compound, symmetry, case, method, remark, result
VZn2Al, C2/m, -, PBEsol, -, atomic volume 13.6 A^3/atom
Mo2H, "C2/m, monoclinic", -, HSE06, -, average DOS within approximately ±0.2 eV of the Fermi level 0.505 states/eV per atom; mean Fermi speed 6.502 10⁵ m/s
CuAlSTe, "I212121, orthorhombic", -, HSE06, -, calculated E_g^dir 1.774 eV
BaAu, "P63/mmc, hexagonal", -, PBEsol, -, C13 24.28 GPa; C33 86.81 GPa; C44 14.29 GPa; Poisson's ratio (Voigt–Reuss–Hill average) 0.324; polycrystalline longitudinal elastic wave velocity v_l 2.695 km/s; polycrystalline shear wave velocity 1.375 km/s
TiSnPtS6, R3, +2.4% biaxial strain in the (0001) plane, r2SCAN+D3(BJ), "doubtful: the cells may differ in a second way, such as a distortion that only some of them made, so their differences needn't come from the stated change", wavenumber of the lowest-lying optical phonon at the Brillouin zone centre (negative if imaginary) 48.65 cm^-1
CaMgPH, "R-3m, rhombohedral", -1% isotropic strain within the (11-20) plane, HSE03, -, wavenumber of the lowest-lying optical phonon at the Brillouin zone centre (negative if imaginary) 125.4 cm^-1
Ba2PtH4, I4/mmm, -, BLYP+D3(BJ)-ATM, -, wavenumber of the lowest-lying optical phonon at the Brillouin zone centre (negative if imaginary) 63.57 cm^-1; mean high-frequency relative permittivity 6.339; orientationally averaged refractive index in the long-wavelength limit 2.518; Δn (n_e − n_o) -0.228
BaRhSiO6, "P312, trigonal", -, HSE06, -, VRH shear modulus G 47.03 GPa; isotropic Young's modulus in the Voigt–Reuss–Hill (VRH) scheme 124.1 GPa; C11 228.4 GPa; C12 115.6 GPa; C13 59.05 GPa; C33 150.4 GPa
K2NaTlI4, P2/m, -, sX-LDA, -, calculated E_g 3.65 eV
Si2SnGe, "Cc, monoclinic", "+2% strain along the [001] axis, no transverse cell relaxation", MS-PBEl, -, "total energy per atom referenced to zero strain 4.216 meV per atom; uniaxial stress (+ tensile, − compressive) 2.917 GPa"
LaAu2Pb2, "I4/mmm, tetragonal", -, HSE06, -, atomic volume 26.7 A^3/atom
Na2Ag3F4Br, "Cm, monoclinic", -, PET-MAD-S 1.6 (machine-learned potential), doubtful: the cell and its end members may not have kept one structure, formation energy referenced to the I4/m phases of Ag5F4Br and Na5F4Br 7.332 meV per atom